DFT results

Ga₂MgSe₂Te₂ (P1) | GLLB-SC | orientationally averaged effective hole mass (harmonic average): 0.649 mₑ
Pd₂Ca₄N (I4/mmm), Oᵢ×, 35-atom supercell, referenced to the pure elements | DFT (LDA) (remark: doubtful: it includes the strain energy of another functional's geometry) | formation energy: -4.51 eV
Sc6Bi3Te2S (C2/m) | hybrid DFT (HSE06) | formation energy per atom: -1.15 eV/atom
ZrTe₂ (C2/m), (010) surface plane, 11.6 Å thin film | DFT (r2SCAN) | vacuum work function: 4.90 eV
CuSr₂ (I4/mmm), (100) surface plane, 9.5 Å thin film | mBEEF (remark: doubtful: it includes the strain energy of another functional's geometry) | specific surface energy: 0.59 J/m2
Zn₂HgMgTe₃Se (Cm) | hybrid DFT (HSE06) | calculated energy band gap: 1.69 eV
Cu₄Pd₅W (P4/mmm), (110) surface plane, 3.9 Å thin film | DFT (r2SCAN) | density of states N(E) averaged over approximately EF ± 0.2 eV: 0.675 states/eV per atom
NiCo₅B₂ (Pmn2₁), P_B (site 2 of 2), 1-in-8 replacement | hybrid DFT (HSE06) (remark: doubtful: it includes the strain energy of another functional's geometry) | substitution energy: -0.38 eV